Task: estimate the LDA (VWN) result for neutral antisite rhodium on the platinum sublattice (RhPt) in rhombohedral RhPt intermetallic (R-3m) (32-atom host supercell).
Answer: density of electronic states g(E) within roughly 0.4 eV on either side of the Fermi level 1.539 states/eV per atom

Task: estimate the PBEsol result for tin substituting for aluminum (SnAl) in tetragonal zinc aluminum oxide (ZnAl2O4) (I4_1/amd) (1 of 8 replaced).
Answer: lattice parameter a 5.830 Å, lattice constant c 8.229 Å, mean distance between the dopant and its 6 nearest neighbours 2.154 Å and ΔV/V (per-atom volumes) 5.306 %

Q: What does PET-OMAD-S (machine-learned potential) give for WVO4 (Cmmm)?
A: The modulus of rigidity (Hill average) is 128.3 GPa and the Hill Young's modulus EH is 329.3 GPa.

In experiments on bulk ZnSe0.5Te0.5 (alloy, F-43m), the band gap is 2.3 eV.
Q: What does HSEsol give for a (11-20)-oriented surface of trigonal Zn2SeTe (P3m1) (t_film = 6.2 Å)?
A: The calculated electronic band gap is 2.95 eV.